Simulation summary

The reaction AlCl2* + F* → Al vacancy + AlFCl2(g) at a top Al atom (originally bonded to 3 O and 3 F) on fluorinated α-Al2O3(0001), with 15.3 F per nm² (1.37 nm² cell) was studied in RPBE//r²SCAN+rVV10 (remark: not checked against measurements; a state may be metastable), where its desorption energy of the etch product equals 0.06 eV.